RuAl (Pm-3m), Ga migration by the vacancy mechanism, on Al's site, paired with a vacancy of Al | RPBE on r2SCAN geometries (remark: the same calculation in r2SCAN missed its lab check; a structure wasn't relaxed in its final electronic state; an upper bound; the vacancy wasn't relaxed in its final electronic state) | extrinsic diffusion activation energy (fixed vacancy concentration): 2.81 eV
Si DB (N_3 back-bonds) with added O, Si3N4 on polar GaN, near-interface, amorphous Si3N4 on GaN(000-1) (N face), interface no. 2, 1.0 Å from the interface into the Si3N4 | DFT-r2SCAN (remark: one site in one model; the site was built around H, so may be tight; a lower structure may be missing; the passivant also bonds to other atoms; its rebonding leaves an atom further out short of a bond; not checked against measurements) | O binding energy at fixed charge state q = +1 (free-atom reference, positive = bound): 5.35 eV | O BE w.r.t. isolated atom (Fermi level at GaN VB maximum, positive = bound): 5.35 eV
reactant complex of the gas-phase oxidative addition Ru(PhEt) + PH3 → RuH(PhEt)(PH2), triplet; PhEt: ethylbenzene | ωB97M-V//ωB97X-D3(BJ) (ωB97X-V for some structures) (remark: not checked against measurements) | relative enthalpy ΔH at 298 K (isolated reactants taken as zero): -139.7 kJ mol⁻¹
O-site F in amorphous In-Ga mixed oxide ([In]:[Ga] = 1:5), O site, originally CN = 4 with r(O–Ga) = 1.89, 1.93, 2.06, 2.28 Å | DD-PBE0 (remark: a learned potential made the glass; not checked against measurements; one site in one model; one of its charges may have a lower form; includes a lasting rearrangement of the glass) | E_CBM - E(1-/1+): -0.46 eV
tetragonal moly disilicide (MoSi2) (#139), P interstitial defect (P_i), lowest-energy site, P coordinated by 4 Si and 4 Mo | DFT-r2SCAN | shortest phosphorus-silicon distance: 2.18 Å | shortest phosphorus-molybdenum distance: 2.51 Å | P offset from the nearest ideal Si position: 1.73 Å
breakdown of Pt(CH2CHCH2)2 already adsorbed on platinum (111) into Pt(CH2CHCH2)* and CH2CHCH2* | harmonic transition-state theory on optB88-vdW//rev-vdW-DF2 (remark: the same calculation in rev-vdW-DF2 missed its lab check on barriers) | decadic logarithm of the forward rate coefficient in s⁻¹ at 200 °C: 8.0 | decadic logarithm of the forward rate coefficient in s⁻¹ at 300 °C: 9.0 | decadic logarithm of the forward rate coefficient in s⁻¹ at 400 °C: 9.7 | log10(k_rev/s⁻¹) at 300 °C, per site at unit coverages: 6.8 | reactive sticking coefficient at 300 °C (log10): 0.0
polar orthorhombic hafnium(IV) oxide (#29), Zr-O pair (Zr_Hf–O_i), charge state +1, total spin 1/2, approximate point group C1 | DFT-HSE06 (remark: this charge is never the stable one; the electron may be partly the host's own) | net unpaired spin on all hafnium atoms combined: -0.01 electrons | net unpaired spin on all oxygen atoms combined: 1.01 electrons | net unpaired spin on all zirconium atoms combined: -0.01 electrons
beta-gallium sesquioxide, vacancy-H pair (V_Ga–H_i), at the Ga site with 4 O neighbors (average distance 1.84 Å), spin moment 1 μB in the -1 charge state and 0 μB in the -2 charge state, with the -2 charge state in a metastable structure | DFT-HSE06 (remark: such barriers missed their lab check, and real ones can be far lower) | classical activation energy for electron capture at charge -1, from the CC diagram: 0.09 eV | nonradiative electron capture barrier in the Marcus approximation, charge state -1 before capture: 0.10 eV
amorphous In-Ga mixed oxide with a molar In-to-Ga ratio of 2:1, In atom (bonded to 5 O; to 6 O without the defect; 2.54 Å from the defect) at interstitial H (charge +1; as a hydroxyl; nearest metals In at 2.5 Å, Ga at 2.6 Å, In at 2.6 Å, Ga at 2.8 Å and In at 2.8 Å) | HSE06 on r2SCAN geometries (remark: such values missed their lab check, which had only other elements; a learned potential made the glass) | ¹¹⁵In C_Q: -210 MHz
otherwise clean (11-20)-oriented InN surface, reaction Cl* + H* → HCl(g) (recombinative desorption) at two bonded surface atoms (In-Cl and N-H), 1.40 nm² supercell | RPBE//r2SCAN+rVV10 (remark: not checked against measurements) | overall reaction energy, products separated: 2.07 eV
corundum (aluminum(III) oxide), Ca-Ca pair (CaAl–CaAl), lowest-energy configuration for each charge state | DFT-HSE06 (remark: the supercell may bias an open shell's anisotropy; not checked against measurements) | ΔE_form at ε_vol = -1.5% (hydrostatic), q = -1, E_F at VBM: 582 meV | ΔE_form at ε_vol = +1.5% (hydrostatic), q = -1, E_F at VBM: -575 meV | ΔE_form (-2% biaxial strain, (001) plane, q = -1, E_F at VBM): 1439 meV | ΔE_form (+2% biaxial strain, (001) plane, q = -1, E_F at VBM): -1622 meV | E_form(ε = -1%) − E_form(ε = 0), uniaxial σ ∥ [100], q = -1, E_F = E_V, lowest-energy orientation: 208 meV | E_form(ε = +1%) − E_form(ε = 0), uniaxial σ ∥ [100], q = -1, E_F = E_V, lowest-energy orientation: -341 meV
clean Co(0001), C atom (bonded to H and 2 C, and to 2 Co of the surface; one of 2 alike) of intact adsorbed (benzene)(1,3-cyclohexadiene)ruthenium, coverage 1.19 × 10¹⁴ cm⁻² | r2SCAN+rVV10 (remark: partly dissociated, with a bond stretched by over 18%) | bond distance R(C–H): 1.15 Å | shortest C–C bond length: 1.46 Å | max. C-C bond distance: 1.50 Å | min. C-Co bond length (to surface): 2.03 Å | longest C–Co(surf) bond length: 2.15 Å | height above the topmost non-hydrogen atom of the adsorbate-free surface: 1.8 Å
rutile tin(IV) oxide (#136), F-In pair (FO–InSn), charge +1, spin 1/2, about Cs symmetry, nucleus: O with 2 Sn at 2.17 to 2.18 Å and 1 In at 2.29 Å, with the most spin | DFT-HSE06 | isotropic part of the ¹⁷O hyperfine tensor: -52.3 MHz | electron–nuclear dipolar coupling constant T for ¹⁷O (A∥ = A_iso + 2T): -131 MHz | C_Q(¹⁷O): -13.5 MHz | electric field gradient asymmetry parameter: 0.27 | spin-up minus spin-down electron count in the atom's Voronoi cell: 0.900 electrons | s-orbital spin population in the atom's PAW sphere: 0.013 electrons
bare Pd(111), C atom (in C2H5Zn; bonded to 3 H and C) of the adsorbed product of the step ZnEt2 → ZnEt* + Et*, coverage 0.95 per nm² | PBEsol ΔSCF on r2SCAN+rVV10 geometries (remark: its lab check passed, but had no case like this; the product may have lower forms) | C 1s BE (vs. E_F, one-point calibration to experiment): 283.87 eV
reaction Ti(CH3NCH2)(N(CH3)2)3* → Ti(N(CH3)2)3* + CH3NCH2* on Si/Ti-terminated Ti5Si3(0001) | r2SCAN+rVV10//rev-vdW-DF2 (remark: the same calculation in rev-vdW-DF2 missed its lab check; run without spin, with rev-vdW-DF2's change with spin added; the program warned about an electronic state; no saddle, as the path falls straight to the products) | ΔE_max of the proposed path vs. adsorbed reactant: 0.09 eV
clean Mo(110), Br atom (in BrSi; bonded to Si) of reacted SiBr4 (split into BrSi (on Mo) and 3 × Br (on Mo)), coverage 0.89 × 10¹⁴ cm⁻² | r2SCAN ΔSCF on r2SCAN+rVV10 geometries (remark: not checked against measurements; other products may be lower; a charge-transfer final state, so the main line may lie higher) | Br 3d5/2 binding energy shift relative to Br bonded to Si in gas-phase SiBr4 (work function of the adsorbate-free surface added): -2.93 eV | electronic relaxation part of the work-function-corrected bromine 3d5/2 XPS shift vs. Br attached to Si in SiBr4 vapour (Φ of the adsorbate-free surface added): -2.31 eV
a-In-Mg-O (In:Mg = 5:1) containing an H_i defect, 145-atom model no. 5 | DD-PBE0 (remark: a learned potential made the glass; not checked against measurements) | E_c − E(+1/-1) between the ground-state sites of the two charge states (q = -1: hydride only): -0.95 eV | E_C − ε(+1/-1) with each charge state at its lowest-energy site: -0.74 eV
zircon (ZrSiO4), substitutional N on the O site (NO), spin-polarized, total moment 1 μB at charge state +2 and 0 μB at charge state +1, not the lowest-energy structure but a metastable one at charge state +2 | DD-r2SCAN + one-dimensional multiphonon theory with HSE06 coupling (remark: one charge is never the lowest (negative U); the same atoms are lower as another defect; from an extrapolated curve; such values missed their lab check badly, and real capture can be far faster) | direct multiphonon-emission cross section for valence-band hole capture at room temperature, q = +1: 3.7e-18 cm²
the aqueous cleavage of the W-O bond of WO2(OH)-OWO2OH (a cluster model of WO3) by H3PO4, 2 further explicit waters, etchant at 1 mol/L, an alternative to the lowest path found, a path on which the metal first binds the new group | r2SCAN-D4/SMD//B3LYP-D4 (remark: this method missed its lab check; rough, as a constrained structure stands in for a saddle; the metal has fewer neighbors than in many solids, so may react far more easily than its film; the metal may hold too few waters; ωB97M-V's barriers on metals are below measured ones; forms with a further bridge, which can be much lower, were left out) | overall free-energy barrier ΔG‡ (25 °C, largest climb from the reactants or any earlier minimum): 42.2 kJ mol⁻¹
decomposition of surface-bound CH3CH2C to surface-bound CH3CHC and hydrogen adatom on Ir(100) | rev-vdW-DF2 (remark: this method missed its lab check) | forward barrier E_a,fwd, referenced to the adsorbed reactant: 0.68 eV
SiH3SiH2SiH2 adsorbate on tetragonal WSi2(112) (Si termination) precovered with CH3 at 4.8 nm⁻², supercell area of 1.24 nm² | RPBE//rev-vdW-DF2 (remark: the same calculation in rev-vdW-DF2 missed its lab check on clean surfaces) | reaction energy of formation from gaseous SiH4 and gaseous H2: 1.56 eV | change in adsorption energy relative to the clean surface (positive = weaker binding): 1.79 eV
GeH4 adsorbate on bixbyite In2O3(111) bearing 3.4 bridging F per nm² from fluorination, molecular adsorbate, areal density 0.56 nm⁻² | ωB97M-V//r2SCAN+rVV10 (remark: not checked against measurements; at best metastable, as a reacted form is lower in r2SCAN+rVV10) | electronic adsorption energy ΔE_ads, exothermic negative: -0.50 eV
c-elemental silicon, Bi-Pt pair (BiSi–PtSi), charge 0, spin 1/2, about Cs symmetry, nucleus: Bi with 3 Si at 2.62 to 2.63 Å and 1 Pt at 2.65 Å, part of the defect, 2.65 Å from the atom with the most spin | DFT-HSE06 (remark: the ground state is unsure) | spin-up minus spin-down electron count in the atom's Voronoi cell: 0.144 electrons | s-orbital spin population in the atom's PAW sphere: 0.033 electrons | p-orbital spin population in the atom's PAW sphere: 0.070 electrons
amorphous indium gallium zinc oxide with an atomic ratio of In:Ga:Zn = 3:2:1, In atom (with a share of the trapped electrons; neighbours O at 2.10, 2.15, 2.20 and 2.30 Å; nearest metal In at 2.84 Å; 2.21 Å from the defect) at an O vacancy holding one H (charge -1; as H on metal; the missing O was bonded to 1 In, 1 Ga and 1 Zn; nearest metals Zn at 1.9 Å, Ga at 1.9 Å, In at 2.2 Å, Ga at 3.2 Å and In at 3.7 Å) | LAK on r2SCAN geometries (remark: such values missed their lab check, which had only other elements; a learned potential made the glass; metals trap two of the electrons, and in HSE06 such forms are almost never as stable as charge +1) | ¹¹⁵In C_Q: -318 MHz | quadrupolar asymmetry parameter η_Q: 0.82